{"formula": "monoclinic HfO2", "sg": "P21/c", "case": "Y on Hf's site next to Zr on Hf's site", "xc": "HSE06 hybrid DFT", "binding energy (positive if they attract) (Y_Hf(0) + Zr_Hf(0) → Y_Hf–Zr_Hf(0)) [eV]": 0.01, "binding energy (positive if they attract) (Y_Hf(-1) + Zr_Hf(0) → Y_Hf–Zr_Hf(-1)) [eV]": 0.02}
{"formula": "4H-SiC", "sg": "P63mc", "case": "vacancy of C next to interstitial H", "xc": "HSE06 hybrid DFT", "binding energy (positive if they attract) (v_C(+2) + H_i(+1) → v_C–H_i(+3)) [eV]": 0.83, "binding energy (positive if they attract) (v_C(0) + H_i(+1) → v_C–H_i(+1)) [eV]": 2.61, "binding energy (positive if they attract) (v_C(+1) + H_i(-1) → v_C–H_i(0)) [eV]": 2.45, "binding energy (positive if they attract) (v_C(0) + H_i(-1) → v_C–H_i(-1)) [eV]": 1.54}
{"formula": "HfSiO4", "sg": "I41/amd", "case": "F on O's site next to P on Si's site", "xc": "HSE06 hybrid DFT", "remark": "the host may rearrange around F_O(-1)", "binding energy (positive if they attract) (F_O(-1) + P_Si(+1) → F_O–P_Si(0)) [eV]": 2.08}
{"formula": "Cu₂O", "sg": "Pn-3m, No. 224", "case": "Cl–Cl complex (Cl_O–Cl_O)", "xc": "r2SCAN meta-GGA", "remark": "the host may rearrange around Cl_O(-1)", "binding energy (positive if they attract) (Cl_O(-1) + Cl_O(+1) → Cl_O–Cl_O(0)) [eV]": 1.66, "binding energy (positive if they attract) (Cl_O(-1) + Cl_O(0) → Cl_O–Cl_O(-1)) [eV]": 1.09, "binding energy (positive if they attract) (Cl_O(-1) + Cl_O(-1) → Cl_O–Cl_O(-2)) [eV]": 0.45}
{"formula": "zinc blende AsGa", "sg": "F-43m, No. 216", "case": "C–Zn complex (C_As–Zn_Ga)", "xc": "HSE06 hybrid DFT", "binding energy (positive if they attract) (Fermi level at the valence band's top) [eV]": -0.39, "binding energy (positive if they attract) (Fermi level at mid-gap) [eV]": -0.39, "binding energy (positive if they attract) (Fermi level at the conduction band's bottom) [eV]": -0.39, "binding energy (positive if they attract) (between neutral defects) [eV]": -0.39}
{"formula": "α-Al₂O₃", "case": "Ca–Zn complex (Ca_Al–Zn_Al)", "xc": "r2SCAN meta-GGA", "binding energy (positive if they attract) (Ca_Al(0) + Zn_Al(0) → Ca_Al–Zn_Al(0)) [eV]": 0.38, "binding energy (positive if they attract) (Ca_Al(-1) + Zn_Al(0) → Ca_Al–Zn_Al(-1)) [eV]": 0.22, "binding energy (positive if they attract) (Ca_Al(-1) + Zn_Al(-1) → Ca_Al–Zn_Al(-2)) [eV]": -0.45}
{"formula": "bixbyite In₂O₃", "case": "Zn–F complex (Zn_In–Fᵢ)", "xc": "PBE0", "remark": "Zn_In–F_i(0) can rearrange into a lower defect; the host may rearrange around Zn_In–F_i(0); Zn_In–F_i can rearrange into a lower defect; F_i can rearrange into a lower defect", "binding energy (positive if they attract) (Zn_In(0) + F_i(0) → Zn_In–F_i(0)) [eV]": 0.51}
{"formula": "α-quartz O₂Si", "case": "Zr–F complex (Zr_Si–Fᵢ)", "xc": "HSE06 hybrid DFT", "remark": "Zr_Si–F_i can rearrange into a lower defect; F_i can rearrange into a lower defect", "binding energy (positive if they attract) (Zr_Si(0) + F_i(0) → Zr_Si–F_i(0)) [eV]": 0.81, "binding energy (positive if they attract) (Zr_Si(0) + F_i(-1) → Zr_Si–F_i(-1)) [eV]": 0.92}
{"formula": "beta-Ga2O3", "sg": "C2/m", "case": "Be on Ga's site next to In on Ga's site", "xc": "HSE06 hybrid DFT", "binding energy (positive if they attract) (Fermi level at the host's own trapped hole's level) [eV]": 0.05, "binding energy (positive if they attract) (Fermi level at mid-gap) [eV]": 0.08, "binding energy (positive if they attract) (Fermi level at the conduction band's bottom) [eV]": 0.08, "binding energy (positive if they attract) (between neutral defects) [eV]": 0.04}
{"formula": "InGaZnO4", "sg": "P2/m", "case": "F on O's site next to Hf on In's site, an ordered alloy", "xc": "PBE0", "binding energy (positive if they attract) (F_O(+1) + Hf_In(+1) → F_O–Hf_In(+2)) [eV]": -0.13}
{"formula": "wurtzite GaN", "sg": "P63mc", "case": "Fe on Ga's site next to interstitial Li", "xc": "HSE06 hybrid DFT", "binding energy (positive if they attract) (Fe_Ga(0) + Li_i(+1) → Fe_Ga–Li_i(+1)) [eV]": 0.04, "binding energy (positive if they attract) (Fe_Ga(-1) + Li_i(+1) → Fe_Ga–Li_i(0)) [eV]": 0.79}
{"formula": "monoclinic ZrO2", "sg": "P21/c", "case": "Nb on Zr's site next to Si on Zr's site", "xc": "r2SCAN meta-GGA", "remark": "some electrons of Si_Zr(-2) may be the host's own", "binding energy (positive if they attract) (Nb_Zr(-1) + Si_Zr(-2) → Nb_Zr–Si_Zr(-3)) [eV]": -0.14}
{"formula": "β-Si3N4", "sg": "P63/m", "case": "C on N's site next to O on N's site", "xc": "HSE06 hybrid DFT", "binding energy (positive if they attract) (C_N(+1) + O_N(+1) → C_N–O_N(+2)) [eV]": -0.51, "binding energy (positive if they attract) (C_N(0) + O_N(+1) → C_N–O_N(+1)) [eV]": -0.04, "binding energy (positive if they attract) (C_N(-1) + O_N(+1) → C_N–O_N(0)) [eV]": 0.81}
{"formula": "B1 MgO", "case": "Li–H complex (Li_Mg–Hᵢ)", "xc": "HSE06 hybrid DFT", "binding energy (positive if they attract) (Fermi level at the valence band's top) [eV]": 0.83, "binding energy (positive if they attract) (Fermi level at mid-gap) [eV]": 1.23, "binding energy (positive if they attract) (Fermi level at the conduction band's bottom) [eV]": -0.31, "binding energy (positive if they attract) (between neutral defects) [eV]": 6.37}
{"formula": "A-type La₂O₃", "case": "N–Y complex (N_O–Y_La)", "xc": "HSE06 hybrid DFT", "binding energy (positive if they attract) (N_O(0) + Y_La(0) → N_O–Y_La(0)) [eV]": 0.05, "binding energy (positive if they attract) (N_O(-1) + Y_La(0) → N_O–Y_La(-1)) [eV]": 0.00}
{"formula": "c-AsB", "case": "arsenic–boron divacancy (V_As–V_B)", "xc": "HSE06 hybrid DFT", "remark": "v_As–v_B can rearrange into a lower defect; v_As(0) can rearrange into a lower defect", "binding energy (positive if they attract) (between neutral defects) [eV]": 2.59}